DFT results

Within transition-state theory on HSE06-D3(BJ)//r²SCAN+rVV10 with a CCSD(T) cluster correction, the etch step (*O)2SiF2 + H2(g) → (*O)SiHF2 + *OH (H2 breaking the Si-O back bond) on (0001) face of alpha-quartz SiO2 bearing 9.7 geminal silanols per square nanometer (cell area 1.44 nm²) (remark: r2SCAN+rVV10 missed its lab check on barriers; a higher saddle may lie on the way; a lower path may exist) is found to have a log10 of the forward rate per vacant site (s⁻¹) from the gas at a reactant partial pressure of 1 Torr and 25 °C of -42.7, a log10 of the forward rate per vacant site (s⁻¹) from the gas at a reactant partial pressure of 1 Torr and 250 °C of -22.7 and a log10 of the forward rate per vacant site (s⁻¹) from the gas at a reactant partial pressure of 1 Torr and 600 °C of -12.0.
the transformation of surface-bound Ta(NH3)Cl5 into surface-bound Ta(HCl)(NH2)Cl4 on the nitrogen-terminated (10-11) face of epsilon-TaN was studied in harmonic transition-state theory on rev-vdW-DF2 (remark: this method missed its lab check on barriers; only an estimate, as no saddle converged), where its log10 k_fwd (s⁻¹) at 200 °C equals -16.0, its log10 k_fwd (s⁻¹) at 300 °C equals -10.4, its log10 k_fwd (s⁻¹) at 400 °C equals -6.5 and its decadic logarithm of the backward rate coefficient in s⁻¹ at 300 °C equals 13.1.
Within r²SCAN with semicore states, a Zn atom (bonded to 5 O at 2.01 to 2.16 Å) (the higher in coupling of 2 such) in amorphous In-Ga-Zn oxide (In:Ga:Zn = 1:3:6) (defect-free, quenched sample 4) (remark: such values missed their lab check; a learned potential made the glass) is found to have a nuclear quadrupole coupling constant C_Q of ⁶⁷Zn of 17.1 MHz.
Within HSE06 (partly with r²SCAN force constants) + T-matrix, a Mn substitutional in silicon-I (charge q = 0, 2S = 3) (remark: not checked against measurements; leaves out scattering by the defect's spin or reorientation; rough, as its electronic state depends on the k-points) is found to have a frequency of resonant phonon scattering of 1.8 THz.
a Si dangling bond (three C back bonds) near the interface of SiO2 with the polar faces of 4H-SiC (0.8 Å into the 4H-SiC from interface 1, the Si face, (0001), of 4H-SiC against SiO2, total charge 0, reaction: Si• + NH3 → Si-NH2 + H) was studied in DFT (r2SCAN) (remark: one path at one site in one model; an end point may not be fully relaxed; more than one step, with one saddle converged; not checked against measurements), where its energy of the transition state with respect to the neutral dangling bond plus free NH3 equals 2.34 eV.
An O atom (bonded to 3 In and 1 Zn; 3.95 Å from the defect) at interstitial H (charge -1; as a hydroxyl; nearest metals In at 2.3 Å, Zn at 2.3 Å, In at 2.4 Å, In at 2.5 Å and In at 2.9 Å) in amorphous InZnO_x (In/Zn = 2/1) was studied in DFT (r2SCAN) (remark: not checked against measurements; a learned potential made the glass; it may ionize in a larger cell; metals trap two of the electrons, and in HSE06 such forms are almost never as stable as charge +1; includes a lasting rearrangement of the glass; without the cell's charged background, about 0.2 eV higher per unit of positive charge; with the core hole its sign may differ), where its O 1s XPS binding energy shift (initial-state approximation) referenced to the mean of all O sites in the defect-free film equals -0.21 eV and its defect-induced initial-state shift in the O 1s binding energy of the same atom equals -0.06 eV.
the gas-phase ion-pair formation e⁻ + AsCl2(NHMe) → AsCl(NHMe)⁺ + Cl⁻ + e⁻ was studied in ωB97M-V//ωB97X-D3(BJ) (remark: not checked against measurements), where its 0 K thermochemical threshold energy equals 6.80 eV.
Within ωB97X-D3(BJ), gaseous Rh(SiH3)(CO) (name: carbonyl(silyl)rhodium) is found to have a Rh-Si internuclear distance of 2.242 Å, a Rh-C internuclear distance of 1.775 Å and a θ(C–Rh–Si) of 84 °.